freestanding ZrO$_2$ membrane with ($\bar{1}$11) faces and 5 cation layers, derived from the monoclinic P21/c polymorph, zero adsorbate coverage | r2SCAN+rVV10 (remark: not checked against measurements) | layer-averaged bond length for cation layer 1 (layer 1 outermost, both faces averaged): 2.122 angstrom | layer-averaged bond length for cation layer 2 (layer 1 outermost, both faces averaged): 2.143 angstrom | layer-averaged bond length for cation layer 3 (layer 1 outermost, both faces averaged): 2.142 angstrom
Pca2_1 Hf$_{0.5}$Zr$_{0.5}$O$_2$ (101) slab in vacuum (4 cation layers), P ∥ c, alternating Hf/Zr planes, 3 H$_2$O(ads) per face and 1 H⁺ moved (P+ face → P− face) per 37 Å² | r2SCAN+rVV10 (remark: not checked against measurements) | average bond distance in metal layer 1 counting from the positively polarised surface: 2.100 angstrom | average bond distance in metal layer 2 counting from the positively polarised surface: 2.162 angstrom | average bond distance in metal layer 3 counting from the positively polarised surface: 2.143 angstrom | average bond distance in metal layer 4 counting from the positively polarised surface: 2.140 angstrom
free-standing (100) slab of nonpolar orthorhombic (Pbcn) HfO$_2$ with 6 cation layers, indexing cell 4.9 Å × 5.7 Å × 5.2 Å, HF uptake of 1 per 30 Å² per side | r2SCAN+rVV10 (remark: not checked against measurements) | layer-averaged bond length for cation layer 1 (layer 1 outermost, both faces averaged): 2.036 angstrom | layer-averaged bond length for cation layer 2 (layer 1 outermost, both faces averaged): 2.079 angstrom | layer-averaged bond length for cation layer 3 (layer 1 outermost, both faces averaged): 2.081 angstrom